α-vanadium pentoxide (space group Pmmn), point defect C_O, site 2a at 0.25 0.25 0.01 / r²SCAN+rVV10 with HSE06 band edges (remark: further charges may be stable) / zero phonon line (hole capture at charge +3) 1.65 eV / relaxation energy (hole capture at charge +3) 0.45 eV / mean phonon energy (hole capture at charge +3) 74 meV / lower bound on the Huang Rhys factor (hole capture at charge +3) 6.1 / classical barrier to nonradiative capture (hole capture at charge +3) 0.79 eV / emission peak if radiative (hole capture at charge +3) 1.20 eV